Simulation summary

Calculations on BaPdAuGaSn [P4/nmm] with r2SCAN meta-GGA yield a real permittivity ε′ at 633 nm of -9.9 and an imaginary permittivity ε″ at 633 nm of 14.